Computed values

[r2SCAN+rVV10] amorphous HfO2 surface with an F coverage of 6.7 nm⁻², ligand transfer F* + Al(CH3)3 → CH3* + AlF(CH3)2, which hands CH3 to a top Hf atom (originally bonded to 5 F and 1 O), periodic surface cell, 1.19 nm² in area (remark: not checked against measurements; one patch of a glass that a learned potential made; the surface is metastable, as it has a lower form): energy of the most strongly bound state found (relative to the separated reactants) = -2.22 eV, reaction energy (from the most strongly bound state found to the separated products) = 2.39 eV
[r2SCAN+rVV10] amorphous form of AlOF, ligand transfer F* + Zn(CH3)2 → CH3* + ZnF(CH3), which hands CH3 to a top Al atom (originally bonded to 4 F and 2 O), periodic surface cell, 1.39 nm² in area (remark: not checked against measurements; one site of one small amorphous model; the starting site has a lower form): energy of the most strongly bound state found (relative to the separated reactants) = -1.01 eV, reaction energy (from the most strongly bound state found to the separated products) = 2.19 eV
[HSE06-D3(BJ)//r2SCAN+rVV10] (11-20) facet of α-AlF3, ligand transfer F* + HI → I* + HF, which hands I to a top Al atom (originally bonded to 5 F), periodic surface cell, 1.39 nm² in area (remark: not checked against measurements): energy of the most strongly bound state found (relative to the separated reactants) = -1.00 eV, reaction energy (from the most strongly bound state found to the separated products) = 1.17 eV